Calculated properties

| formula | symmetry | functional | remark | result |
|---|---|---|---|---|
| CsRbWMo₂Tc₃Sb₃Se₃ | #11 | r2SCAN+rVV10 | the magnetic order is undecided | largest local moment 0.20 μB; μ0M 0.01 T; spin polarization ratio at the Fermi energy (absolute value) 53 %; energy of the lowest non-ferromagnetic order relative to the ferromagnetic state 0.0 meV per magnetic atom |
| La₈CuNi₃O₁₆ | #12 | r2SCAN+U | the magnetic order is undecided | largest local moment 1.60 μB; μ0M 0.03 T |
| La₃N₂ | #70 | r2SCAN+rVV10 | - | largest local moment 0.08 μB; μ0M 0.13 T; spin polarization ratio at the Fermi energy (absolute value) 6 % |
| Mg₂CoCuSb₂ | #115 | r2SCAN+rVV10 | - | largest local moment 0.95 μB; μ0M 0.00 T; spin polarization ratio at the Fermi energy (absolute value) 0.00 %; energy of the lowest non-ferromagnetic order relative to the ferromagnetic state -17 meV per magnetic atom |
| AlTi₂VO₆ | #146 | DFT-r2SCAN | - | largest local moment 1.82 μB; μ0M 0.00 T; energy of the lowest non-ferromagnetic order relative to the ferromagnetic state -9.1 meV per magnetic atom |
| AgTa₂Se₄ | #25 | DFT-r2SCAN | - | largest local moment 0.27 μB; μ0M 0.00 T; energy of the lowest non-ferromagnetic order relative to the ferromagnetic state -25.9 meV per magnetic atom |
| Ta₂₇Fe₂₄Si | #166 | DFT-r2SCAN | - | largest local moment 2.28 μB; μ0M 0.00 T; spin polarization ratio at the Fermi energy (absolute value) 0.00 %; energy of the lowest non-ferromagnetic order relative to the ferromagnetic state -32 meV per magnetic atom |
| Cu2NiFeS4 | P-42m | DFT-r2SCAN | - | largest local moment 3.33 μB; μ0M 0.00 T; energy of the lowest non-ferromagnetic order relative to the ferromagnetic state -26 meV per magnetic atom |
| Ni₂Ir₅Au₂ | #164 | DFT-r2SCAN | the magnetic order is undecided | largest local moment 0.71 μB; μ0M 0.00 T; spin polarization ratio at the Fermi energy (absolute value) 0.00 %; energy of the lowest non-ferromagnetic order relative to the ferromagnetic state -1 meV per magnetic atom |
| Co₃IrPt₄ | #164 | DFT-r2SCAN | - | largest local moment 2.21 μB; μ0M 0.00 T; spin polarization ratio at the Fermi energy (absolute value) 0.00 %; energy of the lowest non-ferromagnetic order relative to the ferromagnetic state -6 meV per magnetic atom |
| FeVSi₂O₆ | #60 | r2SCAN+U | - | largest local moment 3.33 μB; μ0M 0.00 T; energy of the lowest non-ferromagnetic order relative to the ferromagnetic state -56 meV per magnetic atom |
| Mn₇Pt₂₄Bi | #221 | DFT-r2SCAN | the magnetic order is undecided | largest local moment 4.20 μB; μ0M 0.57 T; spin polarization ratio at the Fermi energy (absolute value) 13 %; energy of the lowest non-ferromagnetic order relative to the ferromagnetic state -1 meV per magnetic atom |